{"formula": "Q³ α-cristobalite SiO2(101) surface (4.9 SiOH nm⁻²)", "case": "band of the O-H stretch of OH bonded to Hf and Si (one mode per cell) at the reacting site before the step Hf-O-H* + AlMe3 → Hf-O-AlMe2* + CH4 (earlier: HfCl4 binds at O-H and loses Cl as HCl, then H2O replaces the grafted group's Cl with OH, releasing HCl (three times)), A_cell = 1.6 nm²", "xc": "DFT (PBEsol)", "remark": "not checked against measurements", "infrared intensity (per cell, field normal to the surface) [km/mol]": 23}
{"formula": "clean Ru(0001) surface", "case": "band of the antisymmetric C-H stretch of CH3 bonded to Ru and Si (2 modes per cell) at the reacting site before the step Cl* + SiMe3* → SiMe3Cl (earlier: SiMe3Cl dissociates at its bond to Cl), A_cell = 1.0 nm²", "xc": "r²SCAN+rVV10", "remark": "not checked against measurements", "infrared intensity (per cell, field normal to the surface) [km/mol]": 0.2}